Computed values

[PBEsol (partly with r2SCAN force constants) + T-matrix and Boltzmann transport] 3C-SiC in F-43m, lanthanum on the silicon site (La_Si), neutral, 1 unpaired electron (remark: the same calculation in r2SCAN missed its lab check; leaves out scattering by the defect's spin or reorientation; may not be converged in the phonon mesh; rough, as it's largely extrapolated to long waves; from a small supercell, whose images affect the defect strongly; sensitive to a small gap between the defect's levels): lattice thermal conductivity (LTC) with 1 × 10^21 defects/cm^3 at T = 300 K = 25.6 W/mK
[r2SCAN] amorphous indium zinc oxide with an atomic In:Zn ratio of 1:3, O atom (bonded to 2 In and 2 Zn; 2.94 Å from the defect) at an O vacancy (charge +2; the missing O was bonded to 2 In and 2 Zn; nearest metals In at 2.2 Å, Zn at 2.5 Å, Zn at 2.5 Å, In at 2.7 Å and In at 3.2 Å) (remark: such values missed their lab check; a learned potential made the glass): C_Q(¹⁷O) = -3.16 MHz, EFG tensor asymmetry = 0.81